| crystal | system | functional | remark | result |
|---|---|---|---|---|
| reaction Mo(CH2CHCH2)Cp(CO)2* → Mo(cyclo[CCHCHCHCH])(CH2CHCH2)(CO)2* + H* on Mo(321) | - | r²SCAN+rVV10//rev-vdW-DF2 | the same calculation in rev-vdW-DF2 missed its lab check; a lower path, on which other bonds change too, may exist; the barrier may be far too high, as the path may not begin at the reactant's lowest pose | energy barrier for the surface reaction from the adsorbed initial state 2.36 eV; transition-state energy relative to the gas-phase reactant -3.99 eV |
| reaction Ru(PhEt)(chd)* → Ru(cyclo[C(CHCH3)CHCHCHCHCH])(chd)* + H* on Ru(0001) precovered with 5.0 O per nm² | 1.59 nm² cell, PhEt: ethylbenzene, chd: 1,3-cyclohexadiene | RPBE//rev-vdW-DF2 | the reactant is unbound in this method, so this means little | energy barrier for the surface reaction from the adsorbed initial state 0.59 eV |